First-principles data

Crystal	Space group	System	Functional	Remark	Result
Ba2PbSr3B2N6	I4mm, No. 107	-	DFT-PBEsol	-	median energy of the optical transitions 4.051 eV; energy of mixing from Sr2BaBN3 and Pb2BaBN3 in the P4/mmm structure -35.10 meV/atom
PbInClI2	-	Te-on-I substitution (Te_I) in a sheet, 25% Te substitution	sX-LDA	doubtful	work function 5.11 eV
CuZr2Hf	P4/mmm, No. 123	(1 1 0) slab, thickness t = 6.7 Å	DFT-r2SCAN	-	work function 3.84 eV
Pd9FeMg2	P4/mmm, No. 123	neutral Mg-on-Pd antisite defect (Mg_Pd) (site 3 of 4), calculated in a cell of 48 atoms	DFT-r2SCAN	-	density of states within about 0.4 eV of the Fermi level 0.720 states/eV per atom; spin polarisation near the Fermi level -18.13 %; largest spin moment on one atom 3.554 μB